According to LDA, the (11-20) YSc2AlN4 surface (R3m) (6.3 Å film) has a VBM depth below vacuum of 3.73 eV. At the PBE level, a (110)-cut slab of ZnSe (about 12 Å thick) shows a VBM depth below vacuum of 5.70 eV. According to LDA, a two-dimensional (2D) nanosheet of alpha-MoO3 (Pnma) (2 layers) has a VBM depth below vacuum of 8.73 eV. Measurements on MoO3 (Pnma) find an ionisation energy of 9.5 eV. According to optB88-vdW, the (10-11) surface of lonsdaleite (C) (4.8 Å film, hydrogen-capped) has a VBM depth below vacuum of 4.19 eV. At the PBE+rVV10L level, the (11-20) surface of wurtzite AlP (P63mc) (15.5 Å film) shows a VBM depth below vacuum of 5.71 eV. According to PBE, the (010) surface of BaGa2As2 (P21/c) (10.1 Å film) has a VBM depth below vacuum of 4.02 eV. At the LDA level, a two-dimensional (2D) nanosheet of PbSnO2 (Imma) (2 layers) shows a VBM depth below vacuum of 4.55 eV. At the HSE06 level, a two-dimensional (2D) nanosheet of InSe shows a VBM depth below vacuum of 6.47 eV.